Simulation summary

| crystal | space group | case | functional | remark | result | observed |
|---|---|---|---|---|---|---|
| Au3Cr | Pm-3m | - | AM05 | - | average volume per atom 16.5 Å³/atom | - |
| S5TeY4 | C2/m | - | r2SCAN | - | ρ_calc 3.857 g/cm3; mean nearest-neighbour (NN) spacing 2.705 Å; unit-cell parameter a 17.29 Å; lattice parameter b 4.045 Å; cell parameter along the c axis 8.348 Å; β angle of the conventional unit cell 108.4 deg | - |
| CuGaMg4 | I422 | - | r2SCAN+SOC | - | average volume per atom 18.9 Å³/atom | - |
| Br3ClHf2S4 | P1 | - | HISS | doubtful: it includes the strain energy of another functional's geometry | ΔH_mix relative to HfS2Br2 (P-1) and HfS2Cl2 (P-1) 1.716 meV/atom | - |
| Nb8Ni3Ru | C2/m | -1% biaxial strain in the (001) plane | r2SCAN | - | density of states within about 0.4 eV of the Fermi energy 0.947 states/eV per atom; strain-induced change in total energy 2.579 meV/atom; mean in-plane stress (negative in compression) -2.487 GPa | - |
| Al4InP5 | R3m | - | LDA | - | average volume per atom 21.0 Å³/atom | - |
| As4CaMg5 | P-3m1 | biaxially strained by -4.5% in the (10-10) plane, cell otherwise fixed | MACE-MPA-0 (machine-learned potential) | without LO-TO splitting | highest phonon wavenumber at q = 0 (without LO–TO splitting) 302 1/cm | - |
| BiCa2O6Sc | R3 | - | SevenNet-0 (machine-learned potential) | - | average volume per atom 13.8 Å³/atom | - |
| HfInZn | P6_3/mmc | - | WC | doubtful: it includes the strain energy of another functional's geometry | formation energy from the elements -0.20 eV/atom | - |
| Cr6S | P-31m | - | PET-MAD-S 1.6 (machine-learned potential) | without LO-TO splitting | highest phonon wavenumber at q = 0 (without LO–TO splitting) 548 1/cm | - |
| CsCuMgSe2 | Cmme | - | HSE06 | doubtful | hole effective mass mh* harmonically averaged over directions 1.009 m_e | - |
| niobium carbide | Amm2 | - | r2SCAN | - | density of states within about 0.4 eV of the Fermi energy 0.721 states/eV per atom; maximum zone-centre phonon frequency ω_max of the modelled cell 545.6 1/cm | - |
| Al3As6GaIn3Sb | Cm | - | HSE06 | - | computed band gap 0.89 eV | - |
| CaCu2NSi2 | Fmmm | - | PBEsol | - | average volume per atom 14.5 Å³/atom | - |
| Y6C3Se2S | C2/m | - | MACE-MPA-0 (machine-learned potential) | - | average volume per atom 19.9 Å³/atom | - |
| Bi2CdSr2 | Cmc2_1 | - | r2SCAN | - | lowest zone-center optical phonon frequency (negative if imaginary) 41.64 1/cm | - |
| Br2I4Na2Th | C2/m | - | PBEsol | without LO-TO splitting | highest phonon wavenumber at q = 0 (without LO–TO splitting) 183 1/cm | - |
| Rh3Cu6In2Sn | C2/m | - | MACE-MPA-0 (machine-learned potential) | - | isotropic shear modulus μ (Hill approximation) 56.89 GPa; isotropic Young's modulus in the Voigt–Reuss–Hill (VRH) scheme 150.6 GPa; maximum zone-centre phonon frequency ω_max of the modelled cell 211.5 1/cm; ΔH_mix relative to RhCu2In (P4/mmm) and RhCu2Sn (P4/mmm) -4.973 meV/atom; νH 0.324; longitudinal sound speed in the polycrystalline material 4.717 km s⁻¹ | - |
| alpha-Bi2O5Se | - | -0.8% isotropic strain within the (100) plane | AK13 | - | computed band gap 3.85 eV | - |
| 15R-SiC | R3m | +1.6% biaxial strain in the (11-20) plane | optB88-vdW | - | computed direct gap Eg,dir 3.308 eV | unstrained SiC (3C, F-43m): smallest direct gap = 6.0 eV (298 K) |
| half-Heusler GeIrNb | - | +3% [111] uniaxial strain | WC | - | computed band gap 0.49 eV | - |
| Ge2Si | Imm2 | -3% [001] uniaxial strain | PBEsol | - | average volume per atom 21.5 Å³/atom | - |
| Al2MoTi3 | P4/mmm | - | r2SCAN | - | density of states within about 0.2 eV of the Fermi energy 0.600 states/eV per atom; polarization-averaged intraband plasma energy 2.577 eV; Drude plasma frequency for light polarized in the basal plane 2.854 eV; Drude plasma frequency for light polarized along c 1.904 eV; directionally averaged resistivity–mean free path product 21.17 10⁻¹⁶ Ω m²; resistivity–mean free path product in the basal plane 17.72 10⁻¹⁶ Ω m² | - |
| ClHK2O | P2_1/m | +1% [001] uniaxial strain | r2SCAN | - | computed band gap 4.48 eV | - |
| SSe3Zr2 | P-3m1 | - | BEEF-vdW | - | lowest zone-center optical phonon frequency (negative if imaginary) 57.05 1/cm | - |
| InN2Y | I4_1/amd | - | r2SCAN | - | computed band gap 1.63 eV | - |
| La2MgOZr | P4/mmm | - | PBEsol | - | average volume per atom 23.1 Å³/atom | - |
| HfPtSi | Pnma | - | BEEF-vdW | - | formation energy from the elements -1.06 eV/atom | - |
| Al2BrClSe2 | Cm | using the Al2Te2ClBr cell parameters | HSE06+D3 | - | lowest zone-center optical phonon frequency (negative if imaginary) 34.26 1/cm | - |
| AlHfPd2 | P4/mmm | - | HSE06 | - | density of states within about 0.2 eV of the Fermi energy 0.551 states/eV per atom; average Fermi velocity 5.795 10⁵ m/s | - |
| Hg3ZnSTe3 | Amm2 | - | PET-OMat-S (machine-learned potential) | - | isotropic shear modulus μ (Hill approximation) 14.08 GPa; isotropic Young's modulus in the Voigt–Reuss–Hill (VRH) scheme 37.56 GPa; maximum zone-centre phonon frequency ω_max of the modelled cell 200.7 1/cm; νH 0.334; longitudinal sound speed in the polycrystalline material 2.857 km s⁻¹; speed of sound (shear waves, polycrystal) 1.426 km s⁻¹ | - |
| CaO5Sn2 | C2/c | - | r2SCAN | without LO-TO splitting | highest phonon wavenumber at q = 0 (without LO–TO splitting) 789 1/cm | - |